According to PET-OMat-S (machine-learned potential), KSnAsCl2 (P-6m2) has a bulk modulus of 17 GPa.
According to r2SCAN meta-GGA, ZnBe3Se4 (#215) has a bulk modulus of 76 GPa.
According to DFT-LDA, Zn2AsBr (#156) has a bulk modulus of 42 GPa.
According to PET-OMat-S (machine-learned potential), InCuAu2 (#47) has a bulk modulus of 104 GPa.